Computed values

ZnO (space group P63mc), Zn vacancy at the threading mixed (a+c) dislocation, Burgers vector 1/3⟨11-23⟩, line along [0001], glide plane (1-100), lowest core structure found, one defect per 10.4 Å of line by dielectric-dependent r2SCAN hybrid on r2SCAN geometries (remark: the same calculation in r2SCAN missed its lab check in Si; may not be converged with the cell's size) -> binding energy to the dislocation (positive if they attract, Fermi level at mid-gap, charge 0 at the core and -2 in the bulk) 2.86 eV
SiC (space group P63mc), P on Si's site at the Si core of the Frank partial of vacancy type, 4H polytype, Burgers vector 1/4[0001], line along ⟨11-20⟩, fault plane (0001), lowest core structure found, one defect per 12.3 Å of line by HSE06 on r2SCAN geometries (remark: the same calculation in r2SCAN missed its lab check in Si) -> binding energy to the dislocation (positive if they attract, Fermi level 0.59 eV above the valence band) 0.74 eV, binding energy to the dislocation (positive if they attract, Fermi level 2.27 eV above the valence band) 1.50 eV
Si (space group Fd-3m), Te on Si's site at the 90° Shockley partial, Burgers vector 1/6⟨112⟩, line along ⟨110⟩, glide plane (111), core structure: glide set, with the single-period reconstruction, one defect per 15.4 Å of line by r²SCAN (remark: this method missed its lab check; the clean core has a lower form, which was corrected for) -> binding energy to the dislocation (positive if they attract, Fermi level at mid-gap, charge 0 at the core and +2 in the bulk) 1.17 eV, binding energy to the dislocation (positive if they attract, charge +1) 1.04 eV, binding energy to the dislocation (positive if they attract, charge 0) 1.49 eV
Au (space group Fm-3m), Pd on Au's site at the 1/2⟨110⟩ 60° dislocation, Burgers vector 1/2⟨110⟩, line along ⟨110⟩, glide plane (111), one defect per 8.7 Å of line by r2SCAN on PBEsol geometries (remark: this method missed its lab check in other metals; only the best place tried, as it's hardly bound or is repelled) -> binding energy to the dislocation (positive if they attract) 0.02 eV
GaN (gallium nitride) (space group P6_3mc, no. 186), copper on the gallium sublattice at a threading screw dislocation with b = [0001], Burgers vector [0001], line along [0001], lowest core structure found, one defect per 10.4 Å of line by r²SCAN (remark: this method missed its lab check in Si) -> binding energy to the dislocation (positive if they attract, Fermi level at mid-gap, charge +1 at the core and -1 in the bulk) 3.30 eV, binding energy to the dislocation (positive if they attract, charge +1) 4.56 eV, binding energy to the dislocation (positive if they attract, charge 0) 3.47 eV, binding energy to the dislocation (positive if they attract, charge -1) 1.99 eV, binding energy to the dislocation (positive if they attract, charge -2) 2.25 eV
GaAs (gallium arsenide) (space group F-43m, no. 216), Ni_i at the As-terminated core of the Lomer dislocation, Burgers vector 1/2⟨110⟩, line along ⟨110⟩, glide plane (001), core structure: 5/7 ring, one defect per 16.0 Å of line by HSE06 on r2SCAN geometries (remark: the same calculation in r2SCAN missed its lab check in Si; the crystal between the cell's cores is strongly sheared) -> binding energy to the dislocation (positive if they attract, charge 0) 0.56 eV
Ru (ruthenium) (space group P6_3/mmc, no. 194), substitutional V solute on the Ru site at the core of a basal-slip ⟨a⟩ edge dislocation, Burgers vector 1/3⟨11-20⟩, line along ⟨1-100⟩, glide plane (0001), one defect per 9.3 Å of line by RPBE on PBEsol geometries (remark: the same calculation in r2SCAN missed its lab check in other metals) -> binding energy to the dislocation (positive if they attract) 0.36 eV
InP (space group F-43m), P vacancy at the In core of the 30° Shockley partial, Burgers vector 1/6⟨112⟩, line along ⟨110⟩, glide plane (111), core structure: glide set, with its core atoms paired along the line, one defect per 16.7 Å of line by dielectric-dependent r2SCAN hybrid on r2SCAN geometries (remark: the same calculation in r2SCAN missed its lab check in Si; the core shifts or is rebuilt, so it depends on the defects' spacing; includes the potential of a charged line, which depends on the cell) -> binding energy to the dislocation (positive if they attract, charge +1) 1.03 eV
GaP (space group F-43m), Si on P's site at the P core of the 90° Shockley partial, Burgers vector 1/6⟨112⟩, line along ⟨110⟩, glide plane (111), core structure: glide set, with the double-period reconstruction, one defect per 15.4 Å of line by HSE06 on r2SCAN geometries (remark: the same calculation in r2SCAN missed its lab check in Si; includes the potential of a charged line, which depends on the cell) -> binding energy to the dislocation (positive if they attract, charge -1) 1.26 eV
BAs (boron arsenide) (space group F-43m, no. 216), N_As at the As core of the 30° Shockley partial dislocation, Burgers vector 1/6⟨112⟩, line along ⟨110⟩, glide plane (111), core structure: glide set, with its core atoms paired along the line, one defect per 13.5 Å of line by r²SCAN (remark: this method missed its lab check in Si; the clean dislocation would itself be charged; includes the potential of a charged line, which depends on the cell) -> binding energy to the dislocation (positive if they attract, Fermi level at mid-gap, charge -2 at the core and 0 in the bulk) 2.22 eV
Nb (space group Im-3m), Sc on Nb's site at the 1/2⟨111⟩ 71° mixed dislocation, Burgers vector 1/2⟨111⟩, line along ⟨111⟩, glide plane (110), one defect per 8.5 Å of line by r2SCAN on PBEsol geometries (remark: this method missed its lab check in other metals) -> binding energy to the dislocation (positive if they attract) 0.50 eV
Pt (platinum) (space group Fm-3m, no. 225), Mn solute substituting for Pt at the 60° dislocation with Burgers vector 1/2⟨110⟩, Burgers vector 1/2⟨110⟩, line along ⟨110⟩, glide plane (111), one defect per 8.3 Å of line by PBEsol (remark: the same calculation in r2SCAN missed its lab check in other metals; only the best place tried, as it's hardly bound or is repelled) -> binding energy to the dislocation (positive if they attract) 0.02 eV
Ta (tantalum) (space group Im-3m, no. 229), Ar replacing Ta at a ⟨100⟩ dislocation of edge character, Burgers vector ⟨100⟩, line along ⟨011⟩, glide plane (011), one defect per 9.3 Å of line by PBEsol (remark: the same calculation in r2SCAN missed its lab check) -> binding energy to the dislocation (positive if they attract) 2.15 eV
Ge (germanium) (space group Fd-3m, no. 227), Li interstitial at the perfect screw dislocation, Burgers vector 1/2⟨110⟩, line along ⟨110⟩, core structure: glide set, reconstructed with a double period, one defect per 16.1 Å of line by dielectric-dependent r2SCAN hybrid on r2SCAN geometries (remark: the same calculation in r2SCAN missed its lab check in Si; the clean core has a lower form, which was corrected for; an electronic state is unsure) -> binding energy to the dislocation (positive if they attract, charge +1) 0.42 eV
GaSb (gallium antimonide) (space group F-43m, no. 216), substitutional C on the Sb site at the Ga-core 30° Shockley partial, Burgers vector 1/6⟨112⟩, line along ⟨110⟩, glide plane (111), core structure: glide set, with its core atoms paired along the line, one defect per 17.3 Å of line by dielectric-dependent r2SCAN hybrid on r2SCAN geometries (remark: the same calculation in r2SCAN missed its lab check in Si; includes the potential of a charged line, which depends on the cell; an electronic state is unsure) -> binding energy to the dislocation (positive if they attract, charge -1) 0.30 eV
Al (aluminum) (space group Fm-3m, no. 225), S on an interstitial site at the 90° (edge) 1/2⟨110⟩ dislocation, Burgers vector 1/2⟨110⟩, line along ⟨112⟩, glide plane (111), one defect per 9.8 Å of line by RPBE on PBEsol geometries (remark: the same calculation in r2SCAN missed its lab check) -> binding energy to the dislocation (positive if they attract) 1.72 eV